- aqueous SiH2(GeH3)-GeH3 + OH⁻ reaction (Si–Ge cleavage, SiGe cluster model), 2 added explicit waters, c(etchant) = 1 mol/L, along the associative path: LC-ωPBE-D3(BJ)/SMD//B3LYP-D4 (remark: this method missed its lab check; ωB97M-V's barriers for Ge and SiGe are far above those from measured etch rates) Δ‡G at 25 °C (greatest increase from the reactants or any preceding local minimum) 51.3 kJ/mol, log10(k_Eyring/s⁻¹) per bond at 25 °C with 1 mol/L etchant 3.8
- gaseous MoCl3(OtBu), name: (tert-butoxo)trichloromolybdenum: G0W0@ωB97X-D3(BJ)//ωB97X-D3(BJ) (remark: not checked against measurements) ionization energy of occupied level 1, counted from the highest, degenerate levels grouped 8.5 eV, ionization energy of occupied level 2, counted from the highest, degenerate levels grouped 11.1 eV, ionization energy of occupied level 3, counted from the highest, degenerate levels grouped 11.3 eV, ionization energy of occupied level 4, counted from the highest, degenerate levels grouped 11.4 eV, ionization energy of occupied level 5, counted from the highest, degenerate levels grouped 11.5 eV, ionization energy of occupied level 6, counted from the highest, degenerate levels grouped 11.9 eV